When the band of the O-H stretch of OH bonded to Ge (one mode per cell) at the reacting site before the step Ge-O-H* + HfCl4 → Ge-O-HfCl3* + HCl (earlier: GeCl4 binds at O-H and loses Cl as HCl, then H2O replaces the grafted group's Cl with OH, releasing HCl (three times)) on α-cristobalite SiO₂(101) surface with 4.9 single silanol groups per nm² (1.6 nm² supercell) is calculated with r2SCAN+rVV10 (remark: not checked against measurements), the infrared intensity per cell for polarization perpendicular to the surface is 62 km/mol.
When the band of the antisymmetric Si-C stretch of CH3 bonded to Si (mixed with the rock of CH3 bonded to Si; 2 modes per cell) at the reacting site after the step Si-H* + SiMe3(NMe2) → Si-SiMe3* + HNMe2 on H–Si(100)(2×1) with one Si–H bond per dimer atom (1.2 nm² supercell) is calculated with PBEsol (remark: not checked against measurements; the product may have lower forms; rough, from few k-points), the absolute IR intensity A per cell (E ∥ surface, both directions summed) is 13 km/mol.
When the band of the Si-N stretch of NH2 bonded to Si (mixed with the motion of the slab's own bonds; 4 modes per cell) at the reacting site before the step N-H* + SiMe3(NMe2) → N-SiMe2(NMe2)* + CH4 on β-Si3N4(0001) with 6.0 NH2 and 6.0 NH per nm² (1.5 nm² cell) is calculated with r2SCAN+rVV10 (remark: not checked against measurements), the infrared intensity per cell for polarization perpendicular to the surface is 86 km/mol.
We ran PBEsol on the band of the bend of OH bonded to two Al (the 4th highest in wavenumber of 4 such; one mode per cell) at the reacting site after the step O-H* + Si(nPr)Cl3 → O-Si(nPr)Cl2* + HCl on hydroxylated α-Al₂O₃(0001) slab bearing 15.3 bridging OH per square nanometer of surface (1.4 nm² supercell) (remark: not checked against measurements; the product may have lower forms; less sure, as it couples to atoms that were held; rough, from few k-points) and found that its absolute IR intensity A per cell (E ∥ surface, both directions summed) is 45 km/mol.
We ran PBEsol on the band of the Mo-O stretch of O bonded to Hf and Mo (mixed with the wag of NH2 bonded to two Hf; one mode per cell) at the reacting site after the step N-H* + MoO2Cl2 → N-MoO2Cl* + HCl on aminated monoclinic HfO₂(001) bearing 3.8 μ-NH₂ and 3.8 μ-OH per nm² (1.1 nm² supercell) (remark: not checked against measurements; the product may have lower forms; rough, from few k-points) and found that its absolute IR intensity A per cell (E ∥ surface, both directions summed) is 410 km/mol.
We ran PBEsol on the band of the rock of CH3 bonded to Al (mixed with the rock of CH3 bonded to Al and Mo; the higher in wavenumber of 2 such; one mode per cell) at the reacting site after the step AlHMe2 → AlMe2* + H* on pristine Mo(110) slab (1.1 nm² supercell) (remark: not checked against measurements; the product may have lower forms) and found that its infrared intensity per cell for polarization perpendicular to the surface is 14 km/mol.